Calculated properties

r2SCAN-D4//PBE0-D3(BJ) gives the gas-phase reaction GaH2(OiPr) → GaH3 + Me2CO (remark: not checked against measurements) an enthalpy change of the reaction at 298 K of 115.9 kJ mol⁻¹. PBE0-D3(BJ) gives the gas-phase reaction La(iPr-fmd)3 + HF → LaF(iPr-fmd)2 + HiPr-fmd (iPr-fmd: N,N'-diisopropylformamidinato) (remark: not checked against measurements) an enthalpy change of the reaction at 298 K of -37.9 kJ mol⁻¹ and an entropy change of the reaction at 298 K and 1 bar of 71 J/(mol K). r2SCAN-D4//PBE0-D3(BJ) predicts that the gas-phase reaction TiMe4 + H2O → TiMe3(OH) + CH4 (remark: not checked against measurements) has an enthalpy change of the reaction at 298 K of -181.2 kJ mol⁻¹. PBE0-D3(BJ) predicts that the gas-phase reaction HfEt(NMe2)3 → HfH(NMe2)3 + C2H4 (remark: not checked against measurements) has an enthalpy change of the reaction at 298 K of 128.7 kJ mol⁻¹ and an entropy change of the reaction at 298 K and 1 bar of 142 J/(mol K). r2SCAN+rVV10//PBE0-D3(BJ) predicts that the gas-phase reaction WOCl → WO + Cl (remark: spin-orbit coupling is treated only roughly; a ground state's spin is unsure) has a molar reaction enthalpy at 298 K of 484.4 kJ mol⁻¹. PBE0-D3(BJ) predicts that the gas-phase reaction Sr(OtBu)2 → Sr(OH)(OtBu) + Me2C=CH2 (remark: not checked against measurements) has an enthalpy change of the reaction at 298 K of 69.5 kJ mol⁻¹ and an entropy change of the reaction at 298 K and 1 bar of 178 J/(mol K). ωB97M-V//ωB97X-D3(BJ) gives the gas-phase abstraction Ru(CH2CHCHCH2)(PhEt) + H → Ru(cyclo[C(CH2CH2)CHCHCHCHCH])(CH2CHCHCH2) + H2 (PhEt: ethylbenzene) (remark: this method missed its lab check on transition metals' reaction enthalpies) a ΔH of reaction at 298 K of -9.0 kJ mol⁻¹, a reaction Gibbs free energy (T = 100 °C, p = 1 bar) of -17.2 kJ mol⁻¹, a reaction Gibbs free energy (T = 200 °C, p = 1 bar) of -19.9 kJ mol⁻¹, a reaction Gibbs free energy (T = 300 °C, p = 1 bar) of -22.9 kJ mol⁻¹ and a reaction Gibbs free energy (T = 400 °C, p = 1 bar) of -26.0 kJ mol⁻¹. ωB97M-V//PBE0-D3(BJ) predicts that the gas-phase reaction SnCl3(NHMe) → SnHCl3 + HN=CH2 (remark: not checked against measurements) has an enthalpy change of the reaction at 298 K of 108.9 kJ mol⁻¹, a reaction Gibbs free energy at 298 K and 1 bar of 65 kJ mol⁻¹, a reaction Gibbs free energy at 500 K and 1 bar of 34 kJ mol⁻¹ and a reaction Gibbs free energy at 700 K and 1 bar of 3 kJ mol⁻¹. ωB97M(2)//PBE0-D3(BJ) predicts that the gas-phase reaction Rh(MeCp)(chd) → Rh(MeCp) + chd (chd: 1,3-cyclohexadiene) (remark: not checked against measurements) has a molar reaction enthalpy at 298 K of 377.6 kJ mol⁻¹. ωB97M(2)//PBE0-D3(BJ) gives the gas-phase reaction Al(N(CH3)2)2(dmap) → AlH(N(CH3)2)(dmap) + CH3NCH2 (dmap: 1-dimethylamino-2-propoxide) (remark: not checked against measurements) a molar reaction enthalpy at 298 K of 160.5 kJ mol⁻¹. r2SCAN-D4//PBE0-D3(BJ) predicts that the gas-phase reaction Nb(N(CH3)2)5 → Nb(CH3NCH2)(N(CH3)2)3 + HN(CH3)2 (remark: not checked against measurements) has a molar reaction enthalpy at 298 K of 81.9 kJ mol⁻¹. ωB97M-V//PBE0-D3(BJ) predicts that the gas-phase reaction CH3CHCHCCH → CH3CHCCCH + H (remark: not checked against measurements) has a molar reaction enthalpy at 298 K of 425.2 kJ mol⁻¹.